Calculated properties

Ge(111), with one H on each top Ge atom, etch step (*Ge)2GeBr2 + HBr(g) → (*Ge)GeBr3 + *GeH (HBr breaking the Ge-Ge back bond; once the site has reacted with 1 HBr), 1.25 nm² cell by r²SCAN+rVV10 -> Ge-Br distance at the transition state (a bond that the reaction forms) 3.08 Å, Ge-H distance at the transition state (a bond that the reaction forms) 1.88 Å, bromine–hydrogen separation in the transition state for the bond that breaks 2.01 angstrom, scissile Ge–Ge bond length in the transition-state geometry 3.04 angstrom, ν_imag(TS) (lower bound) 764 cm⁻¹